Calculated properties

Q: What does GGA-PBEsol give for rhombohedral Hg5S4Se (R3m, no. 160)?
A: The volume per atom is 26.2 Å³/atom.

Q: What does revTPSS give for monoclinic Hf3Nb3C2N4 (Cm, no. 8)?
A: The average DOS within approximately ±0.4 eV of the Fermi level is 0.334 states/eV per atom.

Q: What does GFN1-xTB (tight binding) give for rhombohedral AlB4N5 (R3m, no. 160) (+2% biaxial strain in the (10-10) plane)?
A: The conduction-band effective mass is 2.74 mₑ.

Q: What does rev-vdW-DF2 give for Ti3P-type Nb3Si (P42/n, no. 86)?
A: The theoretical VBM–CBM gap is 0.00 eV.
In experiments on it, the band gap is 0 eV (Ti3P type, a metal, no gap).

Task: estimate the GGA-PBE result for cubic ZnNiCo4S8 (F-43m, no. 216).
Answer: theoretical VBM–CBM gap 0.00 eV

Task: estimate the PW91 result for orthorhombic Mg2Zn3O5 (Imm2, no. 44).
Answer: hole eff. mass (directional harmonic avg.) 1.223 mₑ

Q: What does GGA-PBE give for Co (Fm-3m)?
A: The total magnetic moment per atom is 1.62 μB/atom.
Experiment gives Co (Fm-3m) a saturation moment per atom of 1.7 μB (fcc, approximate value).

Task: estimate the GGA-PBEsol result for monoclinic Ge2Sb2Te5 (GST225) (Cm, no. 8) (-1% biaxial strain in the (001) plane).
Answer: volume per atom 29.4 Å³/atom

Task: estimate the PET-OMAD-S (machine-learned potential) result for orthorhombic ScCu6Al6 (Immm, no. 71).
Answer: GH 64.87 GPa, polycrystalline Young's modulus (Hill) 163.1 GPa, polycrystalline Poisson's ratio ν (Hill average) 0.257, aggregate compressional wave velocity VP 6.024 km s⁻¹, transverse acoustic velocity vT in polycrystalline form 3.444 km s⁻¹ and θD^el 475.7 K

Task: estimate the GGA-PBE result for cubic perovskite barium ruthenium trioxide (Pm-3m, no. 221) (at 4 GPa).
Answer: average DOS within approximately ±0.2 eV of the Fermi level 0.618 states/eV per atom, spin polarisation of the electronic states near the Fermi level 1.11 % and largest on-site spin moment 0.772 Bohr magnetons

Task: estimate the PBE+D4 result for monoclinic AuGaSSe (Cm, no. 8) (+1% biaxial strain in the (001) plane) (remark: doubtful).
Answer: average DOS within approximately ±0.2 eV of the Fermi level 0.138 states/eV per atom

Q: What does r²SCAN give for cubic K3LiO2 (Pn-3m, no. 224)?
A: The volume per atom is 19.2 Å³/atom.

Task: estimate the GW (G₀W₀@PBEsol) result for orthorhombic SnSiO4 (Cmmm, no. 65) (+2% biaxial strain in the (001) plane, other dimensions held).
Answer: theoretical Eg^dir 3.575 eV

Q: What does GGA-PBE give for tetragonal WMoO6 (P4mm, no. 99) (at 1.5 GPa)?
A: The lowest optical-branch frequency at the BZ center (negative for an imaginary mode) is -329.4 cm⁻¹.

Task: estimate the GGA-PBE result for tetragonal Ruddlesden-Popper Sr3Hf2O7 (+2.4% uniaxial strain along [110]).
Answer: ⟨ε⊥⟩ -0.633 %

Q: What does r2SCAN+rVV10 give for orthorhombic Hf2ZrTiO8 (Cmmm, no. 65) (+2.4% biaxial strain in the (010) plane, other dimensions held)?
A: The theoretical Eg^dir is 2.887 eV.